DD-PBE0 on HSE06 geometries run on α-quartz SiO2 (space group P3221), C on Si's site next to P on Si's site, charge 0, spin 1/2, about C1 symmetry, nucleus: O with 1 C at 1.35 Å and 1 Si at 1.61 Å, 1.35 Å from the atom with the most spin (remark: this charge is never the stable one) finished: ¹⁷O A_iso = -51.5 MHz, A_dip(¹⁷O) (A∥ = A_iso + 2A_dip) = -14.9 MHz, quadrupolar coupling constant χ of oxygen-17 = -10.3 MHz, local spin population from Voronoi analysis = 0.083 electrons
PBEsol on HSE06 geometries run on monoclinic HfO₂ (space group P2₁/c), La_Hf defect, charge 0, spin 1/2, about C1 symmetry, nucleus: O with 3 Hf at 2.05 to 2.14 Å, 4.93 Å from the atom with the most spin finished: ¹⁷O A_iso = -1.34 MHz, A_dip(¹⁷O) (A∥ = A_iso + 2A_dip) = -4.00 MHz, quadrupolar coupling constant χ of oxygen-17 = 0.58 MHz, local spin population from Voronoi analysis = 0.025 electrons